Simulation summary

Crystal & Symmetry & Case & Method & Remark & Result \\
\hline
CuNiSbS3 & P212121 & (001) surface, 12.1 Å film & PBEsol+U & doubtful: it includes the strain energy of another functional's geometry & γ$_{surf}$ 0.31 J/m² \\
PtSSe & Pm, No. 6 & - & rev-vdW-DF2 & doubtful: it includes the strain energy of another functional's geometry & ΔE$_{f}$ -0.41 eV/atom \\
Al$_{6}$Ga$_{2}$Sr & P4/mmm, No. 123 & V$_\text{Al}^{0}$ center (site 3 of 3), 36-atom supercell, elemental reference states & WC & doubtful: it includes the strain energy of another functional's geometry & formation energy 0.82 eV \\
Au3AgZn4 & R-3m & (11-20) surface, 6.6 Å film & r2SCAN & - & γ$_{surf}$ 0.89 J/m² \\
Al$_{2}$GaP$_{3}$ & P6$_{3}$mc, No. 186 & As$_\text{P}$ center (next to 4 Al), 1 of 18 replaced & HSE06 & - & calculated maximum gap around the Fermi energy 2.255 eV; calculated E$_{gap}$ (HOMO-LUMO) 2.255 eV \\
SnHfSrRaO$_{6}$ & F$\bar{4}$3m, No. 216 & Nb$_\text{Hf}$ center, 1 of 4 replaced & r2SCAN & - & total spin magnetic moment of the cell 0.999 μB; largest atomic spin magnetic moment 0.762 μB \\
Pd$_{2}$PtTe$_{3}$Se$_{3}$ & - & V$_\text{Se}^{0}$ center in a sheet, 36-atom supercell, elemental reference states & SevenNet-l3i5 (machine-learned potential) & - & formation energy 0.62 eV \\
WNb$_{5}$C$_{3}$N$_{3}$ & P3m1, No. 156 & O$_\text{N}$ center (site 2 of 3), 1 of 12 replaced & PBEsol & - & near-Fermi-level density of states (DOS, window half-width ≈ 0.4 eV) 0.358 states/eV per atom \\